DFT results

Sc2AsPO8 (#119), (001) plane strained biaxially by -1.5% | r2SCAN | electron effective mass m* 0.89 m0
CdHgZn3S5 (#160) | PBEsol | electron effective mass m* 0.11 m0
SiO2 (#9) | PBEsol | electron effective mass m* 0.56 m0; vs experimental value: SiO2 (amorphous): electron mass 0.5 m_e (film, tunnelling effective mass, thermally grown thin oxide, Fowler-Nordheim tunnelling)
24R-SiC (#160), (0001) plane strained biaxially by +0.5% | GFN1-xTB (tight binding) | electron effective mass m* 0.59 m0; vs experimental value: unstrained SiC (alpha, wurtzite, P63mc): electron mass 0.6 m_e (300 K)